YCu$_2$Sb$_2$O$_4$Se$_2$ in I4/mmm | r2SCAN+rVV10 | average Bader volume of Y: 11.7 Å^3 | average Bader volume of Cu: 12.4 Å^3 | average Bader volume of Sb: 17.9 Å^3 | average Bader volume of O: 12.8 Å^3 | average Bader volume of Se: 24.6 Å^3
fcc Rb | r²SCAN | smallest rubidium–rubidium separation d$_{min}$: 5.13 Å
CaIrSn in Pnma | r²SCAN | average Bader volume of Ca: 13.5 Å^3 | average Bader volume of Ir: 29.5 Å^3 | average Bader volume of Sn: 22.2 Å^3
Y2NiPtSi4 in Amm2 | r²SCAN | Im ε$_{inter}$ at ħω = 0.5 eV: 58 | Im ε$_{inter}$ at ħω = 0.75 eV: 36 | Im ε$_{inter}$ at ħω = 1 eV: 26 | Im ε$_{inter}$ at ħω = 1.25 eV: 19 | Im ε$_{inter}$ at ħω = 1.5 eV: 17 | Im ε$_{inter}$ at ħω = 2 eV: 16